RPBE//rev-vdW-DF2 run on reaction Ru(Me-amd)2(CO)2* → Ru(CH3NC(CH3)NCH2)(Me-amd)(CO)2* + H* on Ru(0001) precovered with 10.1 H per nm², 1.59 nm² cell, Me-amd: N,N'-dimethylacetamidinate (remark: the search may have missed a lower arrangement of the layer; the reactant is unbound in this method, so this means little) finished: energy barrier for the surface reaction from the adsorbed initial state = 0.89 eV
r²SCAN+rVV10//rev-vdW-DF2 run on decomposition of the CuH adsorbate to Cu and H adatoms on copper (111) (remark: the same calculation in rev-vdW-DF2 missed its lab check) finished: energy barrier for the surface reaction from the adsorbed initial state = 0.04 eV
RPBE//rev-vdW-DF2 run on SiH2OC(CH3)(CHC(CH3)(O))* → SiHOC(CH3)(CHC(CH3)(O))* + H* on Co/Si-terminated CoSi2(110) (remark: the top lies below the separated reactants or products) finished: energy barrier for the surface reaction from the adsorbed initial state = 0.15 eV
optB88-vdW//rev-vdW-DF2 run on the reaction CH3CH2CH2* → CH3CHCH2* + H* on Ni/Si-terminated NiSi(010) (axes b < a < c) (remark: the same calculation in rev-vdW-DF2 missed its lab check) finished: energy barrier for the surface reaction from the adsorbed initial state = 1.21 eV